First-principles data

We ran derived from AMSET without the carriers' screening of phonons (r2SCAN's bands fitted to HSE06's, with spin-orbit coupling), and from the phonons' Boltzmann equation (r2SCAN+rVV10) on HgS [Pnma] (temperature: 300) and found that its figure of merit zT at 600 K and optimal electron doping, with κl scaled from its 300 K value is 0.8.
When Nb2ZrSc3N6 [Cmcm, orthorhombic] is calculated with PBEsol with the coupling to phonons, the electronic heat capacity coefficient γel is 12.19 mJ/(mol K²).
When Pd6Ga2O9 [Cm] is calculated with a learned potential, on a structure that the potential relaxed and DFT didn't, the volume of the MLFF-optimized structure without DFT optimization is 11.64 Å3/atom, the ΔEf with both energy and relaxation from an ML potential instead of DFT is -1.024 eV/atom and the ML-potential decomposition energy (negative if stable, structure relaxed by the potential and not by DFT) is 62 meV per atom.
We ran r2SCANh on Ge7Si [P63mc] and found that its formation energy from the elements is 0.02 eV/atom.
We ran r2SCAN's bands with HSE06's correction to the gap (with spin-orbit coupling) on Hg3MgAs16 [P-1, triclinic] (temperature: 600, carriers: electrons, doping: 19) and found that its calculated band gap with SOC is 0.79 eV.
When SnCdK2TeSeS2 [Cc, monoclinic] is calculated with r2SCANh, the electronic part of the relative permittivity (εel) is 4.46, the frequency of the lowest Γ-point optical mode is 26 1/cm and the maximum zone-center phonon frequency with LO-TO splitting is 348 1/cm.
When WCrNi2O8 [P1, triclinic] is calculated with r2SCAN, the formation energy from the elements is -1.74 eV/atom.
When Li2Cd3GeTe3Se2S [P1] is calculated with r2SCAN+rVV10, the formation energy from the elements is -0.70 eV/atom.
We ran Boltzmann equation in PET-MAD, on a structure that the potential relaxed and DFT didn't on CdSbP [P4_12_12, tetragonal] (temperature: 300) and found that its isotropic average of the lattice thermal conductivity κl at room temperature from MLP-based BTE calculations is 2.95 W m⁻¹ K⁻¹, its lattice thermal conductivity along the most conductive direction at room temperature from the Boltzmann transport equation with a machine-learned potential is 3.06 W m⁻¹ K⁻¹, its Boltzmann-transport lattice thermal conductivity κl along the poorest-conducting direction at room temperature from a machine-learned force field is 2.72 W m⁻¹ K⁻¹, its highest-to-lowest directional ratio of lattice thermal conductivity κl at room temperature obtained by solving the BTE with a machine learning potential (MLP) is 1.12, its isotropic average of κl at room temperature in the absence of isotopic disorder (MLFF-based Boltzmann transport calculation) is 2.98 W m⁻¹ K⁻¹ and its phonon ⟨Γ/ω⟩ at room temperature (MLIP, BTE) is 1.24 %.
We ran r2SCAN on Ni3MgB2 [P6_222, hexagonal] and found that its phonon-limited resistivity at room temperature along the most conductive direction (r2SCAN) is 22.71 μΩ·cm, its maximum-to-minimum directional resistivity ratio from the r²SCAN functional is 1.95, its Ziman resistivity ρe-ph at T = 77 K (r²SCAN) is 3.32 μΩ·cm, its temperature coefficient of resistivity (TCR) due to electron-phonon scattering at room temperature is 0.434 % per K, its electron transport lifetime τtr at room temperature (Drude model, r2SCAN) is 48.0 fs and its r2SCAN plasma frequency is 1.74 eV.
When Pd3YS4 [Pm-3n, cubic] is calculated with r2SCAN, the modulus of elasticity in shear is 29 GPa and the modulus of elasticity in tension is 80 GPa.
When Li3W2O7 [Cmc21] (wavelength: 633, thickness: 10) is calculated with r2SCAN+rVV10, the a* is 0.00, the CIELAB b* is -12, the chroma is 12, the flat-surface solar absorptance is 73 %, the daylight transmittance at a film thickness of 10 nm is 94 % and the width of the energy window where the principal components of Re ε differ in sign is 0.54 eV.